Calculated properties

| formula | space group | case | method | theoretical bandgap energy [eV] |
|---|---|---|---|---|
| ordered Ge0.75Si0.25 | No. 12 | +1.6% (100) biaxial strain | rev-vdW-DF2 | 0.00 |
| Zr2S3Te | P3m1 | +1.5% biaxial strain in the (0001) plane | DFT-r2SCAN | 0.00 |